Computed values

SiH3SiH2 on the Ni-terminated (100) surface of δ-Ni2Si (axes b < a < c) bearing 5.7 CO species per nm², 1.05 nm² cell by r2SCAN+rVV10//rev-vdW-DF2 (remark: the same calculation in rev-vdW-DF2 missed its lab check on clean surfaces; the layer rearranges into a higher form than its reference, and a lower one may exist) -> ΔE_form (ref. SiH4(g) and H2(g)) -1.65 eV
quartz (silica) (No. 154), complex formed by a substitutional P impurity at the Si site and a substitutional P impurity at the Si site, net spin 1 μB at charge -1 and 0 μB at charge -2, in a metastable form at charge -2 by DFT-r2SCAN (remark: one charge is never the lowest (negative U); it has rearranged away from the named sites; such energies were too low in their lab check) -> vertical optical ionization energy, electron to the conduction band, initial charge state -2 3.05 eV, vertical emission energy for radiative hole capture at charge state -2 3.56 eV
amorphous indium zinc oxide with an atomic In:Zn ratio of 1:5, Zn atom (neighbours O at 1.90, 1.94 and 2.01 Å; H at 1.80 Å; nearest metal Zn at 2.83 Å; 1.8 Å from the defect) at an O vacancy holding one H (charge +1; as H on metal; the missing O was bonded to 1 In and 3 Zn; nearest metals In at 2.0 Å, Zn at 2.1 Å, Zn at 2.3 Å, Zn at 3.1 Å and Zn at 3.2 Å) by LAK on r2SCAN geometries (remark: such values missed their lab check; a learned potential made the glass) -> zinc-67 quadrupolar coupling C_Q -23.1 MHz, quadrupolar asymmetry parameter ηQ 0.45
a Ge dangling bond (backed by two Si and one Ge) near the interface of SiO2 on relaxed Si0.5Ge0.5(001), 0.9 Å into the Si0.5Ge0.5 from interface 1, total charge 0, reaction: Ge-H + H′2 → Ge-H′ + HH′ by HISS (remark: one path at one site in one model; HSE06 and r2SCAN have different tops; the same calculation in HSE06 missed its lab check) -> forward activation energy 3.04 eV, reverse activation energy 3.04 eV
hydroxyl-covered monoclinic HfO2(-111) with OH densities of 2.3 nm⁻² (terminal) and 2.3 nm⁻² (bridging), surface O atom (bonded to Hf, and to Sn of the adsorbate; level with the adsorbate-free surface's top heavy atom) beside the adsorbed product of the step O-H* + O-Sn(NMe2)3* → (O)2Sn(NMe2)2* + HNMe2 (earlier: Sn(NMe2)4 binds at O-H and loses NMe2 as HNMe2), coverage 0.76 per nm² by PBEsol ΔSCF on r2SCAN+rVV10 geometries (remark: its lab check passed, but had no case like this; the product may have lower forms) -> O 1s binding energy (referenced to the vacuum level of the adsorbate-free surface, calibrated to one measured line) 534.90 eV, O 1s core-level shift with respect to the substrate line -0.44 eV
diamond-cubic germanium, Mn on a lattice site, at the measured lattice, charge -2, spin 5/2, about Td symmetry, nucleus: Ge with 4 Ge at 2.44 to 2.45 Å, 6.19 Å from the atom with the most spin, mean of 12 alike by PBEsol on HSE06 geometries -> net spin within the atom's Voronoi cell 0.014 electrons
bare θ-TaN(0001), Ta termination, ordered monolayer of the phosphonic acid C18H39O3P (R-PO(OH)2 → RPO3H* + ½ H2, R = octadecyl) by optB88-vdW on rev-vdW-DF2 geometries (remark: not checked against measurements; the uncoated surface has a lower, rebuilt form; a small difference, which magnifies errors; at one density or more, a head's P has sunk onto the metal, so it's no plain phosphonate; at one density or more, a packing that reacted further is lower, so the layer may not last; at one density or more, a proton has passed between the heads, so the equation gives their average form) -> differential reaction energy per molecule from 3.36 to 3.84 molecules/nm² (negative = favorable) -8.4 eV, differential reaction energy per molecule from 3.84 to 4.48 molecules/nm² (negative = favorable) -4.3 eV
amorphous phase of In-Ga-Zn-O with 2:3:1 cation stoichiometry, Ga atom (bonded to 6 O; to 5 O without the defect; 2.54 Å from the defect) at interstitial H (charge +1; as a hydroxyl; nearest metals Ga at 2.5 Å, Zn at 2.6 Å, Zn at 2.8 Å, In at 2.9 Å and In at 2.9 Å) by HSE06 on r2SCAN geometries (remark: such values missed their lab check; a learned potential made the glass) -> gallium-71 quadrupolar coupling C_Q -24.2 MHz
Ho-doped polar orthorhombic HfO2 (Pca2₁) with Ho on 12.5% of cation sites and charge-compensating vacancies on 3.12% of O sites, stress-free, one quasi-random Hf28Ho4O62 cell by DFT-r2SCAN -> εr^S (static, mean) 22.2, εaa(0) at fixed strain, a being the long axis 19.4, static relative permittivity εr along the b axis at constant strain 22.8, ε33^S (static, polar axis c) 24.4
bare (111) surface of cubic bixbyite In2O3, Cl atom (bonded to Hf; one of 3 alike) of intact adsorbed HfCl4, coverage 0.56 per nm² by PBEsol ΔSCF on r2SCAN+rVV10 geometries (remark: its lab check passed, but had no case like this; partly dissociated, with a bond stretched by over 18%; at best metastable, as a reacted form is lower) -> Cl 2p3/2 binding energy (referenced to the vacuum level of the adsorbate-free surface, calibrated to one measured line) 203.82 eV
aqueous equilibrium [Cr(H2O)6]³⁺ + C2H4O7P2⁴⁻ ⇌ [Cr(C2H4O7P2)(H2O)4]⁻ + 2 H2O, ligand, in any protonation state: 1-hydroxyethane-1,1-diphosphonate by ωB97M-V/SMD//B3LYP-D4 with 12 explicit outer waters (remark: this method missed its lab check; the method's mean absolute error on like measurements is 2.5 log units) -> binding constant expressed as log10 K at 25 °C 22.8, standard reaction Gibbs energy at 25 °C -129.9 kJ mol⁻¹
AlN (aluminum nitride) (No. 186), N interstitial at the (a+c)-type threading dislocation of mixed character, Burgers vector 1/3⟨11-23⟩, line along [0001], glide plane (1-100), lowest core structure found, one defect per 10.0 Å of line by dielectric-dependent r2SCAN hybrid on r2SCAN geometries (remark: the same calculation in r2SCAN missed its lab check in Si; the core shifts or is rebuilt, so it depends on the defects' spacing; may not be converged with the cell's size) -> defect–dislocation interaction energy at defect charge q = -1, with attraction counted as positive 4.93 eV